DFT results

compound; space group; system; theory; result
TiSi2; Fddd; C54, lattice parameters b < a < c, under purely uniaxial tensile stress in the [101] direction; r2SCAN; "distance between the Si-Si neighbours that the load stretches most (at 0% tensile strain) 2.519 Å; distance between the Si-Si neighbours that the load stretches most (at 1% tensile strain) 2.529 Å; distance between the Si-Si neighbours that the load stretches most (at 2.5% tensile strain) 2.545 Å; distance between the Si-Si neighbours that the load stretches most (at 5% tensile strain) 2.576 Å; distance between the Si-Si neighbours that the load stretches most (at 7.5% tensile strain) 2.612 Å; distance between the Si-Si neighbours that the load stretches most (at 10% tensile strain) 2.651 Å"
Si; Fd-3m; in compression along [100], other stresses relaxed; r2SCAN; "distance between the Si-Si neighbours that the load stretches most (at 10% compressive strain) 2.333 Å; distance between the Si-Si neighbours that the load stretches most (at 12% compressive strain) 2.331 Å; distance between the Si-Si neighbours that the load stretches most (at 14% compressive strain) 2.331 Å; distance between the Si-Si neighbours that the load stretches most (at 16% compressive strain) 2.331 Å; distance between the Si-Si neighbours that the load stretches most (at 18% compressive strain) 2.333 Å; distance between the Si-Si neighbours that the load stretches most (at 20% compressive strain) 2.335 Å"
CoSi2; Fm-3m; CaF2-type, uniaxial tensile stress along [111] superimposed on a fixed hydrostatic pressure of 4 GPa, other stresses relaxed, stress and strain measured from the pressurized state; r2SCAN; "distance between the Si-Si neighbours that the load stretches most (at 0% tensile strain) 2.639 Å; distance between the Si-Si neighbours that the load stretches most (at 1% tensile strain) 2.657 Å; distance between the Si-Si neighbours that the load stretches most (at 2.5% tensile strain) 2.685 Å; distance between the Si-Si neighbours that the load stretches most (at 5% tensile strain) 2.735 Å; distance between the Si-Si neighbours that the load stretches most (at 7.5% tensile strain) 2.795 Å; distance between the Si-Si neighbours that the load stretches most (at 8.8% tensile strain) 2.826 Å"
MoSi2; I4/mmm; C11b structure, under a constant hydrostatic pressure of 4 GPa, in tension along [100], other stresses relaxed, stress and strain counted from the hydrostatic state; r2SCAN; "distance between the Si-Si neighbours that the load stretches most (at 0% tensile strain) 2.610 Å; distance between the Si-Si neighbours that the load stretches most (at 1% tensile strain) 2.617 Å; distance between the Si-Si neighbours that the load stretches most (at 2.5% tensile strain) 2.628 Å; distance between the Si-Si neighbours that the load stretches most (at 5% tensile strain) 2.647 Å; distance between the Si-Si neighbours that the load stretches most (at 7.5% tensile strain) 2.667 Å; distance between the Si-Si neighbours that the load stretches most (at 10% tensile strain) 2.688 Å"
WSi2; I4/mmm; C11b structure, in compression along [001], other stresses relaxed; r2SCAN; "distance between the Si-Si neighbours that the load stretches most (at 0% compressive strain) 2.628 Å; distance between the Si-Si neighbours that the load stretches most (at 0.8% compressive strain) 2.625 Å; distance between the Si-Si neighbours that the load stretches most (at 2% compressive strain) 2.619 Å; distance between the Si-Si neighbours that the load stretches most (at 4% compressive strain) 2.614 Å; distance between the Si-Si neighbours that the load stretches most (at 6% compressive strain) 2.610 Å; distance between the Si-Si neighbours that the load stretches most (at 8% compressive strain) 2.607 Å"